Relaxed structures from a DFT study of Pd on Si's site at the perfect screw dislocation in Si (Fd-3m)

They can include metastable forms and reference structures, such as a clean host or a free molecule. Learned potentials proposed many of the starting structures, and made any amorphous part.

The defect in the dipole's cell (PdSi575, charge -2), relaxed in r2SCAN:
576
Lattice="20.3435 -18.8596 1.9249 19.8426 18.8596 -1.9245 0 0 15.3992" pbc="T T T"
Si 28.894 9.815 -0.949
Si 13.283 8.973 -0.701
Si 26.663 9.062 -0.732
Si 13.278 6.616 -0.631
Si 15.505 9.775 -0.558
Si 24.414 13.007 -0.574
Si 17.765 5.876 -0.466
Si 24.447 5.918 -0.536
Si 19.984 6.681 -0.455
Si 19.976 9.038 -0.497
Si 22.199 9.842 -0.537
Si 15.503 12.133 -0.527
Si 22.191 12.201 -0.485
Si 17.722 12.934 -0.447
Si 17.793 3.522 -0.325
Si 17.697 15.29 -0.314
Si 19.908 16.104 -0.29
Si 15.735 0.364 -0.03
Si 39.036 0.384 0.018
Si 19.834 18.455 -0.035
Si 13.568 -0.451 0.051
Si 5.587 0.443 0.088
Si 32.296 0.359 0.088
Si 24.658 -3.504 0.382
Si 13.505 -2.81 0.364
Si 28.978 0.459 0.382
Si 5.48 2.788 0.367
Si 34.523 3.486 0.419
Si 26.885 -2.7 0.522
Si 32.296 2.696 0.591
Si 7.714 3.511 0.614
Si 11.307 -6.017 0.726
Si 11.318 -3.698 0.651
Si 7.709 5.888 0.704
Si 29.15 -6.648 0.818
Si 30.022 6.673 0.861
Si 30.021 9.031 0.932
Si 9.056 -6.686 1.05
Si 9.925 6.659 1.044
Si 9.927 9.025 0.958
Si 31.352 -5.835 1.14
Si 31.329 -3.432 1.19
Si 27.778 3.641 1.226
Si 27.778 5.973 1.16
Si 12.158 9.785 1.171
Si 25.55 9.845 1.238
Si 12.201 2.681 1.347
Si 14.409 5.846 1.337
Si 25.545 12.211 1.303
Si 6.763 -2.664 1.381
Si 16.633 6.645 1.433
Si 23.329 6.702 1.399
Si 16.628 9.002 1.382
Si 23.323 9.06 1.37
Si 18.849 9.805 1.427
Si 14.381 12.92 1.385
Si 4.545 -3.489 1.503
Si 33.578 -2.785 1.524
Si 25.584 2.782 1.517
Si 14.424 3.488 1.487
Si 21.108 5.901 1.476
Si 18.841 12.161 1.472
Si 21.058 12.968 1.464
Si 10.281 -0.548 1.61
Si 18.919 2.735 1.631
Si 21.132 3.544 1.606
Si 21.027 15.322 1.607
Si 25.565 0.424 1.811
Si 23.382 -0.385 1.896
Si 33.506 -0.445 1.898
Si 2.184 0.416 1.915
Si 12.401 0.357 1.885
Si 18.995 0.385 1.896
Si 35.72 0.373 1.946
Si 16.786 -0.431 1.952
Si 6.668 -0.34 2.035
Si 19.145 -16.124 2.196
Si 21.358 -15.307 2.213
Si 21.288 -3.537 2.203
Si 16.835 -2.783 2.186
Si 23.502 -2.725 2.243
Si 21.342 -12.951 2.342
Si 19.094 -6.697 2.341
Si 21.314 -5.892 2.347
Si 14.621 -3.587 2.295
Si 35.655 2.714 2.292
Si 4.353 3.574 2.293
Si 16.88 -12.214 2.388
Si 23.562 -12.147 2.413
Si 16.876 -9.856 2.434
Si 23.566 -9.789 2.442
Si 19.099 -9.053 2.387
Si 14.633 -5.941 2.426
Si 14.656 -13.012 2.484
Si 25.798 -6.626 2.507
Si 10.152 -2.77 2.521
Si 12.413 -9.086 2.633
Si 25.788 -8.982 2.575
Si 12.417 -6.737 2.638
Si 28.056 -3.49 2.566
Si 31.152 3.523 2.606
Si 28.035 -5.858 2.692
Si 8.811 2.866 2.66
Si 31.151 5.877 2.729
Si 8.703 0.56 2.938
Si 28.829 0.577 2.869
Si 28.895 9.832 2.908
Si 7.934 -5.865 3.04
Si 11.058 5.852 3.037
Si 32.503 -6.715 3.072
Si 28.909 2.883 3.103
Si 26.669 6.705 3.144
Si 13.277 9.003 3.144
Si 26.667 9.065 3.139
Si 7.942 -3.497 3.16
Si 30.264 -2.747 3.189
Si 11.061 3.486 3.183
Si 13.282 6.64 3.218
Si 24.445 5.925 3.32
Si 15.505 9.782 3.29
Si 22.195 9.837 3.309
Si 15.499 12.138 3.321
Si 24.41 12.997 3.266
Si 34.71 -3.585 3.44
Si 24.465 3.57 3.44
Si 17.758 5.869 3.381
Si 19.979 6.675 3.39
Si 19.973 9.032 3.35
Si 22.188 12.194 3.362
Si 17.719 12.94 3.404
Si 3.394 -2.718 3.485
Si 15.563 2.699 3.47
Si 17.781 3.512 3.519
Si 17.694 15.297 3.54
Si 36.924 -2.782 3.553
Si 22.252 2.765 3.551
Si 19.905 16.107 3.567
Si 26.782 -0.335 3.721
Si 3.232 -0.379 3.831
Si 20.115 -0.401 3.844
Si 36.881 -0.43 3.815
Si 15.609 0.357 3.827
Si 22.311 0.414 3.806
Si 19.829 18.455 3.849
Si 13.382 -0.457 3.931
Si 5.399 0.436 3.907
Si 32.514 0.366 3.918
Si 39.083 0.386 3.855
Si 22.486 -16.094 4.112
Si 17.956 -3.566 4.125
Si 20.168 -2.753 4.098
Si 18.029 -15.34 4.157
Si 24.645 -3.486 4.23
Si 13.491 -2.801 4.213
Si 30.397 -0.547 4.168
Si 5.465 2.795 4.218
Si 18.006 -12.984 4.292
Si 24.683 -12.932 4.34
Si 20.226 -12.178 4.277
Si 20.222 -9.82 4.314
Si 15.759 -6.721 4.339
Si 22.443 -6.657 4.297
Si 17.978 -5.921 4.259
Si 26.865 -2.666 4.344
Si 34.519 3.497 4.275
Si 15.76 -9.077 4.375
Si 22.445 -9.016 4.352
Si 24.666 -5.849 4.387
Si 32.299 2.693 4.425
Si 13.54 -12.228 4.455
Si 26.907 -12.15 4.507
Si 13.54 -9.877 4.515
Si 26.911 -9.795 4.515
Si 11.258 -3.523 4.466
Si 7.653 3.682 4.499
Si 11.267 -5.898 4.563
Si 7.667 6.001 4.569
Si 29.151 -6.684 4.678
Si 30.017 6.67 4.711
Si 29.141 -9.043 4.757
Si 9.93 9.022 4.812
Si 30.018 9.029 4.78
Si 9.05 -6.666 4.909
Si 9.92 6.665 4.891
Si 31.403 -6.014 4.996
Si 27.799 5.901 5.037
Si 31.42 -3.694 5.053
Si 27.802 3.535 5.128
Si 12.162 9.767 5.05
Si 25.536 9.867 5.085
Si 6.77 -2.697 5.201
Si 12.211 2.652 5.226
Si 14.407 5.836 5.184
Si 23.32 6.707 5.248
Si 16.627 9 5.231
Si 23.316 9.064 5.22
Si 25.532 12.222 5.155
Si 14.386 12.908 5.245
Si 4.549 -3.505 5.342
Si 14.432 3.473 5.341
Si 21.101 5.904 5.324
Si 16.632 6.641 5.283
Si 18.851 9.804 5.276
Si 18.843 12.162 5.32
Si 21.064 12.97 5.313
Si 33.603 -2.811 5.378
Si 25.578 2.787 5.375
Si 8.684 0.533 5.461
Si 18.909 2.737 5.476
Si 21.122 3.549 5.452
Si 21.036 15.328 5.457
Si 25.677 0.44 5.648
Si 33.665 -0.458 5.743
Si 6.564 -0.373 5.743
Si 23.457 -0.374 5.748
Si 18.975 0.385 5.719
Si 16.783 -0.433 5.753
Si 2.191 0.414 5.819
Si 35.827 0.363 5.797
Si 12.302 0.327 5.879
Si 19.161 -16.124 6.044
Si 16.828 -2.782 6.027
Si 21.372 -15.313 6.061
Si 14.617 -3.59 6.139
Si 21.292 -3.53 6.057
Si 23.508 -2.717 6.101
Si 35.672 2.704 6.13
Si 21.35 -12.957 6.191
Si 16.883 -12.207 6.241
Si 19.1 -9.048 6.24
Si 19.095 -6.692 6.195
Si 21.315 -5.886 6.2
Si 4.352 3.573 6.15
Si 14.661 -13.006 6.343
Si 23.569 -12.155 6.264
Si 16.878 -9.851 6.286
Si 23.565 -9.799 6.291
Si 14.633 -5.944 6.268
Si 25.792 -9.018 6.418
Si 12.409 -6.724 6.442
Si 25.788 -6.656 6.35
Si 28.01 -3.508 6.384
Si 8.816 2.755 6.369
Si 12.407 -9.08 6.458
Si 28.013 -5.874 6.533
Si 10.16 -2.878 6.513
Si 31.123 3.487 6.458
Si 31.135 5.856 6.573
Si 30.36 -0.586 6.665
Si 10.267 -0.571 6.787
Si 28.891 9.822 6.756
Si 7.917 -5.86 6.9
Si 30.26 -2.897 6.896
Si 11.041 5.846 6.882
Si 32.511 -6.744 6.976
Si 7.911 -3.496 7.04
Si 11.027 3.478 7.006
Si 26.652 6.731 6.963
Si 13.284 8.966 7
Si 26.657 9.078 6.971
Si 28.905 2.768 7.059
Si 13.279 6.611 7.068
Si 15.505 9.771 7.142
Si 24.415 13.004 7.127
Si 17.765 5.876 7.233
Si 24.438 5.929 7.165
Si 19.985 6.68 7.245
Si 19.976 9.037 7.203
Si 22.199 9.841 7.162
Si 15.502 12.129 7.177
Si 22.191 12.2 7.216
Si 34.716 -3.599 7.3
Si 3.411 -2.721 7.331
Si 15.582 2.708 7.329
Si 24.448 3.576 7.291
Si 17.72 12.933 7.255
Si 36.922 -2.785 7.414
Si 22.237 2.767 7.395
Si 17.794 3.522 7.375
Si 17.695 15.289 7.394
Si 19.905 16.104 7.416
Si 32.385 0.312 7.606
Si 22.282 0.413 7.624
Si 3.356 -0.378 7.698
Si 20.079 -0.402 7.678
Si 26.645 -0.38 7.684
Si 36.865 -0.437 7.711
Si 15.74 0.366 7.671
Si 39.054 0.383 7.729
Si 19.822 18.454 7.687
Si 13.572 -0.449 7.751
Si 5.583 0.441 7.792
Si 20.156 -2.752 7.945
Si 28.758 0.544 7.933
Si 22.483 -16.093 7.976
Si 18.038 -15.338 8.002
Si 17.945 -3.563 7.973
Si 18.011 -12.984 8.139
Si 20.229 -12.179 8.123
Si 22.437 -6.665 8.146
Si 17.968 -5.919 8.109
Si 24.641 -3.508 8.08
Si 13.506 -2.808 8.065
Si 5.478 2.785 8.069
Si 34.518 3.469 8.108
Si 24.684 -12.932 8.201
Si 20.222 -9.824 8.162
Si 15.752 -9.079 8.226
Si 22.443 -9.021 8.2
Si 15.748 -6.722 8.19
Si 24.659 -5.866 8.233
Si 26.861 -2.704 8.215
Si 32.301 2.643 8.236
Si 13.524 -12.225 8.304
Si 7.711 3.509 8.316
Si 26.901 -12.134 8.405
Si 13.524 -9.861 8.362
Si 26.906 -9.785 8.392
Si 11.308 -6.014 8.427
Si 11.318 -3.695 8.352
Si 7.706 5.884 8.405
Si 29.143 -6.681 8.523
Si 29.142 -9.042 8.608
Si 30.016 6.67 8.561
Si 30.022 9.03 8.631
Si 9.923 6.653 8.746
Si 9.924 9.016 8.663
Si 9.055 -6.68 8.752
Si 31.368 -5.936 8.851
Si 31.368 -3.579 8.909
Si 27.752 3.678 8.94
Si 27.766 5.998 8.871
Si 12.161 9.76 8.883
Si 25.549 9.847 8.946
Si 12.202 2.682 9.048
Si 14.409 5.848 9.04
Si 25.546 12.212 9.007
Si 6.763 -2.664 9.082
Si 16.634 6.645 9.134
Si 23.328 6.705 9.105
Si 16.628 9.001 9.084
Si 23.321 9.062 9.073
Si 18.849 9.804 9.128
Si 14.377 12.912 9.089
Si 4.545 -3.491 9.205
Si 33.582 -2.814 9.22
Si 25.565 2.794 9.216
Si 14.425 3.489 9.189
Si 21.108 5.901 9.179
Si 18.839 12.16 9.173
Si 21.058 12.966 9.165
Si 10.283 -0.547 9.31
Si 18.919 2.736 9.335
Si 21.133 3.545 9.313
Si 21.027 15.321 9.31
Si 25.488 0.438 9.521
Si 33.457 -0.475 9.551
Si 23.33 -0.383 9.603
Si 2.176 0.413 9.628
Si 12.404 0.358 9.585
Si 18.998 0.386 9.605
Si 35.678 0.35 9.636
Si 16.789 -0.429 9.656
Si 6.668 -0.34 9.737
Si 19.15 -16.124 9.899
Si 21.36 -15.308 9.915
Si 21.28 -3.54 9.903
Si 16.836 -2.783 9.888
Si 23.49 -2.725 9.942
Si 21.342 -12.954 10.043
Si 19.09 -6.7 10.042
Si 21.309 -5.894 10.048
Si 14.622 -3.586 9.995
Si 35.642 2.696 9.986
Si 4.351 3.573 9.995
Si 16.877 -12.22 10.087
Si 23.56 -12.152 10.114
Si 16.874 -9.861 10.134
Si 23.561 -9.795 10.142
Si 19.096 -9.057 10.088
Si 14.634 -5.941 10.127
Si 14.654 -13.026 10.179
Si 25.785 -6.641 10.204
Si 28.028 -3.522 10.249
Si 10.153 -2.768 10.221
Si 12.413 -9.086 10.334
Si 25.78 -8.993 10.274
Si 12.418 -6.737 10.339
Si 31.153 3.476 10.276
Si 28.018 -5.881 10.386
Si 28.791 0.538 10.416
Si 8.811 2.867 10.361
Si 31.151 5.843 10.413
Si 8.704 0.56 10.637
Si 28.896 9.828 10.609
Si 7.934 -5.863 10.742
Si 11.058 5.852 10.74
Si 32.507 -6.75 10.794
Si 30.252 -2.835 10.813
Si 28.91 2.836 10.768
Si 26.668 9.063 10.849
Si 7.944 -3.495 10.861
Si 11.06 3.486 10.884
Si 13.282 6.639 10.925
Si 26.673 6.702 10.863
Si 13.277 9.002 10.859
Si 24.447 5.925 11.026
Si 15.505 9.782 10.993
Si 22.195 9.836 11.011
Si 15.497 12.137 11.025
Si 24.411 12.997 10.968
Si 17.759 5.869 11.083
Si 19.98 6.675 11.093
Si 19.973 9.032 11.052
Si 22.189 12.193 11.063
Si 17.716 12.94 11.104
Si 34.699 -3.592 11.151
Si 3.393 -2.719 11.187
Si 15.565 2.7 11.172
Si 17.782 3.512 11.222
Si 24.468 3.57 11.152
Si 17.688 15.296 11.242
Si 36.91 -2.786 11.259
Si 22.256 2.764 11.259
Si 19.901 16.107 11.267
Si 26.772 -0.335 11.373
Si 3.234 -0.379 11.535
Si 36.806 -0.438 11.539
Si 15.611 0.357 11.53
Si 22.315 0.414 11.534
Si 19.817 18.456 11.545
Si 13.383 -0.457 11.632
Si 20.118 -0.4 11.56
Si 32.402 0.312 11.583
Si 5.401 0.437 11.609
Si 39.031 0.378 11.57
Si 30.285 -0.666 11.705
Si 22.483 -16.096 11.817
Si 17.957 -3.568 11.827
Si 20.17 -2.753 11.802
Si 18.018 -15.35 11.856
Si 24.644 -3.486 11.922
Si 13.492 -2.801 11.913
Si 5.466 2.796 11.92
Si 18 -12.992 11.991
Si 24.682 -12.933 12.042
Si 20.221 -12.182 11.977
Si 20.22 -9.824 12.015
Si 15.758 -6.725 12.039
Si 22.441 -6.658 11.997
Si 17.976 -5.923 11.96
Si 26.86 -2.657 12.026
Si 34.497 3.473 11.968
Si 13.536 -12.242 12.149
Si 15.757 -9.083 12.074
Si 22.443 -9.017 12.052
Si 24.664 -5.848 12.084
Si 32.278 2.651 12.113
Si 26.905 -12.151 12.209
Si 13.538 -9.888 12.212
Si 26.908 -9.797 12.216
Si 11.259 -3.524 12.167
Si 7.654 3.684 12.2
Si 11.268 -5.899 12.263
Si 7.668 6.004 12.27
Si 29.143 -6.686 12.378
Si 30.027 6.648 12.403
Si 29.137 -9.043 12.459
Si 9.929 9.03 12.514
Si 30.021 9.013 12.474
Si 9.052 -6.668 12.608
Si 9.921 6.671 12.593
Si 31.391 -6.02 12.702
Si 31.384 -3.697 12.736
Si 27.82 5.856 12.738
Si 27.841 3.471 12.828
Si 12.157 9.787 12.759
Si 25.536 9.866 12.79
Si 6.772 -2.696 12.901
Si 12.211 2.651 12.926
Si 14.408 5.835 12.887
Si 16.628 9 12.932
Si 23.317 9.062 12.922
Si 25.533 12.221 12.857
Si 14.381 12.916 12.946
Si 4.551 -3.505 13.042
Si 14.431 3.472 13.043
Si 21.102 5.903 13.027
Si 16.632 6.641 12.984
Si 23.322 6.704 12.953
Si 18.851 9.805 12.976
Si 18.844 12.162 13.018
Si 21.064 12.971 13.012
Si 33.566 -2.818 13.075
Si 25.602 2.772 13.075
Si 8.687 0.533 13.159
Si 18.912 2.736 13.179
Si 21.125 3.548 13.157
Si 21.038 15.328 13.153
Si 6.568 -0.373 13.442
Si 18.976 0.385 13.428
Si 25.752 0.431 13.358
Si 33.477 -0.479 13.491
Si 16.784 -0.434 13.458
Si 23.509 -0.374 13.461
Si 35.696 0.344 13.527
Si 2.183 0.415 13.516
Si 12.301 0.326 13.578
Si 19.147 -16.129 13.746
Si 16.829 -2.784 13.728
Si 21.362 -15.316 13.763
Si 14.617 -3.592 13.84
Si 21.301 -3.529 13.759
Si 23.521 -2.719 13.802
Si 35.64 2.694 13.836
Si 4.351 3.577 13.849
Si 21.347 -12.958 13.891
Si 16.873 -12.218 13.939
Si 19.097 -9.052 13.94
Si 19.096 -6.694 13.895
Si 21.318 -5.886 13.9
Si 14.651 -13.025 14.039
Si 23.569 -12.151 13.964
Si 16.875 -9.858 13.986
Si 23.57 -9.792 13.991
Si 25.802 -6.635 14.048
Si 14.633 -5.946 13.967
Si 25.799 -9.003 14.118
Si 12.409 -6.73 14.14
Si 28.027 -3.453 14.063
Si 8.818 2.755 14.067
Si 12.408 -9.087 14.155
Si 28.031 -5.835 14.23
Si 10.161 -2.878 14.212
Pd 30.467 -0.384 14.177
Si 31.15 3.491 14.161
Si 31.144 5.856 14.276
Si 30.25 -2.712 14.513
Si 10.266 -0.572 14.486
Si 7.918 -5.862 14.599
Si 11.041 5.848 14.581
Si 32.499 -6.716 14.688
Si 7.912 -3.497 14.739
Si 11.028 3.48 14.705
Si 26.665 6.71 14.655
Si 28.973 2.693 14.762
Si 34.697 -3.59 14.997
Si 3.413 -2.719 15.028
Si 15.581 2.706 15.028
Si 24.465 3.563 14.988
Si 36.908 -2.785 15.111
Si 22.25 2.762 15.095
Si 22.311 0.409 15.325
Si 3.361 -0.376 15.389
Si 20.097 -0.402 15.379
Si 26.804 -0.375 15.395
Si 36.838 -0.435 15.396
Si 20.163 -2.752 15.645
Si 22.481 -16.091 15.674
Si 18.016 -15.35 15.702
Si 17.949 -3.562 15.673
Si 18.001 -12.993 15.838
Si 20.222 -12.183 15.823
Si 22.444 -6.662 15.846
Si 17.97 -5.918 15.808
Si 24.687 -12.926 15.9
Si 20.221 -9.826 15.862
Si 15.753 -9.078 15.925
Si 22.444 -9.02 15.899
Si 15.75 -6.721 15.889
Si 24.669 -5.861 15.933
Si 13.528 -12.224 16.003
Si 26.904 -12.124 16.105
Si 13.526 -9.861 16.06
Si 26.913 -9.77 16.092
Si 29.148 -9.017 16.307
